First-principles data

Task: estimate the r2SCAN + spin-orbit coupling result for RbLiPbBr4 in P21/m.
Answer: valence spin splitting 0.00 meV, valence spin splitting coefficient α 0.00 eV Å, conduction spin splitting 0.00 meV and conduction spin splitting coefficient α 0.00 eV Å

Task: estimate the r2SCAN + spin-orbit coupling result for C10H24Br2GeP2 in C2/c.
Answer: valence spin splitting 0.00 meV, valence spin splitting coefficient α 0.00 eV Å, conduction spin splitting 0.00 meV and conduction spin splitting coefficient α 0.00 eV Å

Task: estimate the r2SCAN + spin-orbit coupling result for SnPtTe in P213.
Answer: valence spin splitting 53 meV and conduction spin splitting 27 meV

Q: What does r2SCAN + spin-orbit coupling give for BiSbO3 in R-3?
A: The valence spin splitting is 0.00 meV, the valence spin splitting coefficient α is 0.00 eV Å, the conduction spin splitting is 0.00 meV and the conduction spin splitting coefficient α is 0.00 eV Å.

Q: What does r2SCAN + spin-orbit coupling give for Cu2BaSiSe3S in P1?
A: The valence spin splitting is 1 meV, the valence spin splitting coefficient α is 0.08 eV Å, the conduction spin splitting is 0.00 meV and the conduction spin splitting coefficient α is 0.06 eV Å.

Task: estimate the r2SCAN + spin-orbit coupling result for PtRb2I2Cl4 in I4/mmm.
Answer: valence spin splitting 0.00 meV, valence spin splitting coefficient α 0.00 eV Å, conduction spin splitting 0.00 meV and conduction spin splitting coefficient α 0.00 eV Å

Task: estimate the r2SCAN + spin-orbit coupling result for PtPbCl6 in R-3m.
Answer: valence spin splitting 0.00 meV, valence spin splitting coefficient α 0.00 eV Å, conduction spin splitting 0.00 meV and conduction spin splitting coefficient α 0.00 eV Å

Task: estimate the r2SCAN + spin-orbit coupling result for RuSbTe in P21.
Answer: valence spin splitting 6 meV, valence spin splitting coefficient α 0.18 eV Å, conduction spin splitting 0.00 meV and conduction spin splitting coefficient α 0.06 eV Å

Q: What does r2SCAN + spin-orbit coupling give for TlS2IO8 in C2/m?
A: The valence spin splitting is 0.00 meV, the valence spin splitting coefficient α is 0.00 eV Å, the conduction spin splitting is 0.00 meV and the conduction spin splitting coefficient α is 0.00 eV Å.

Q: What does r2SCAN + spin-orbit coupling give for Nb3SI4Cl3 in P3m1?
A: The valence spin splitting is 0.00 meV, the conduction spin splitting is 0.00 meV and the conduction spin splitting coefficient α is 0.06 eV Å.

Task: estimate the r2SCAN + spin-orbit coupling result for CaH4P2O8 in P-1.
Answer: valence spin splitting 0.00 meV, valence spin splitting coefficient α 0.00 eV Å, conduction spin splitting 0.00 meV and conduction spin splitting coefficient α 0.00 eV Å

Task: estimate the r2SCAN + spin-orbit coupling result for C18H14N4 in P-1.
Answer: valence spin splitting 0.00 meV, valence spin splitting coefficient α 0.00 eV Å, conduction spin splitting 0.00 meV and conduction spin splitting coefficient α 0.00 eV Å

Task: estimate the r2SCAN + spin-orbit coupling result for CsBi2CuS4 in Cmc21.
Answer: valence spin splitting 0.00 meV, conduction spin splitting 28 meV and conduction spin splitting coefficient α 0.77 eV Å

Q: What does r2SCAN + spin-orbit coupling give for C16H23N3O6 in P1?
A: The valence spin splitting is 0.00 meV and the conduction spin splitting is 0.00 meV.

Q: What does r2SCAN + spin-orbit coupling give for Pb2Sb2S5 in Pnma?
A: The valence spin splitting is 0.00 meV, the valence spin splitting coefficient α is 0.00 eV Å, the conduction spin splitting is 0.00 meV and the conduction spin splitting coefficient α is 0.00 eV Å.

Q: What does r2SCAN + spin-orbit coupling give for CaCeB2O6 in R-3?
A: The valence spin splitting is 0.00 meV, the valence spin splitting coefficient α is 0.00 eV Å, the conduction spin splitting is 0.00 meV and the conduction spin splitting coefficient α is 0.00 eV Å.

Q: What does r2SCAN + spin-orbit coupling give for Bi2Ca2RbCs in P4mm?
A: The valence spin splitting is 0.00 meV, the conduction spin splitting is 0.00 meV and the conduction spin splitting coefficient α is 0.21 eV Å.

Q: What does r2SCAN + spin-orbit coupling give for ReBa2H7 in Fmm2?
A: The valence spin splitting is 0.00 meV, the valence spin splitting coefficient α is 0.06 eV Å, the conduction spin splitting is 28 meV and the conduction spin splitting coefficient α is 0.25 eV Å.

Task: estimate the r2SCAN + spin-orbit coupling result for Cu2TeCl6 in R-3.
Answer: valence spin splitting 0.00 meV, valence spin splitting coefficient α 0.00 eV Å, conduction spin splitting 0.00 meV and conduction spin splitting coefficient α 0.00 eV Å

Task: estimate the r2SCAN + spin-orbit coupling result for InGeF3 in P21.
Answer: valence spin splitting 0.00 meV and conduction spin splitting 0.00 meV

Q: What does r2SCAN + spin-orbit coupling give for C10H10Cl4N6Zn in Cmc21?
A: The valence spin splitting is 13 meV, the valence spin splitting coefficient α is 0.07 eV Å and the conduction spin splitting is 0.00 meV.

Task: estimate the r2SCAN + spin-orbit coupling result for K6BaCl8 in Fm-3m.
Answer: valence spin splitting 0.00 meV, valence spin splitting coefficient α 0.00 eV Å, conduction spin splitting 0.00 meV and conduction spin splitting coefficient α 0.00 eV Å

Task: estimate the r2SCAN + spin-orbit coupling result for Tl5FrF6 in C2/m.
Answer: valence spin splitting 0.00 meV, valence spin splitting coefficient α 0.00 eV Å, conduction spin splitting 0.00 meV and conduction spin splitting coefficient α 0.00 eV Å

Q: What does r2SCAN + spin-orbit coupling give for ScKCl2F2 in P4/mmm?
A: The valence spin splitting is 0.00 meV, the valence spin splitting coefficient α is 0.00 eV Å, the conduction spin splitting is 0.00 meV and the conduction spin splitting coefficient α is 0.00 eV Å.

Q: What does r2SCAN + spin-orbit coupling give for Bi2ZnK2Cs2 in R-3m?
A: The valence spin splitting is 0.00 meV, the valence spin splitting coefficient α is 0.00 eV Å, the conduction spin splitting is 0.00 meV and the conduction spin splitting coefficient α is 0.00 eV Å.

Q: What does r2SCAN + spin-orbit coupling give for MgGeTe2 in R-3m?
A: The valence spin splitting is 0.00 meV, the valence spin splitting coefficient α is 0.00 eV Å, the conduction spin splitting is 0.00 meV and the conduction spin splitting coefficient α is 0.00 eV Å.

Task: estimate the r2SCAN + spin-orbit coupling result for PdNa2S8O26 in P21/c.
Answer: valence spin splitting 0.00 meV, valence spin splitting coefficient α 0.00 eV Å, conduction spin splitting 0.00 meV and conduction spin splitting coefficient α 0.00 eV Å

Task: estimate the r2SCAN + spin-orbit coupling result for C12H23PSe in P-1.
Answer: valence spin splitting 0.00 meV, valence spin splitting coefficient α 0.00 eV Å, conduction spin splitting 0.00 meV and conduction spin splitting coefficient α 0.00 eV Å

Task: estimate the r2SCAN + spin-orbit coupling result for SrCa2SnS4 in P2/m.
Answer: valence spin splitting 0.00 meV, valence spin splitting coefficient α 0.00 eV Å, conduction spin splitting 0.00 meV and conduction spin splitting coefficient α 0.00 eV Å

Task: estimate the r2SCAN + spin-orbit coupling result for MgAg3Rb3Br8 in R-3m.
Answer: valence spin splitting 0.00 meV, valence spin splitting coefficient α 0.00 eV Å, conduction spin splitting 0.00 meV and conduction spin splitting coefficient α 0.00 eV Å

Task: estimate the r2SCAN + spin-orbit coupling result for Sn2Mg2SrO7 in I4/mmm.
Answer: valence spin splitting 0.00 meV, valence spin splitting coefficient α 0.00 eV Å, conduction spin splitting 0.00 meV and conduction spin splitting coefficient α 0.00 eV Å

Q: What does r2SCAN + spin-orbit coupling give for C15H14F2O3S in P-1?
A: The valence spin splitting is 0.00 meV, the valence spin splitting coefficient α is 0.00 eV Å, the conduction spin splitting is 0.00 meV and the conduction spin splitting coefficient α is 0.00 eV Å.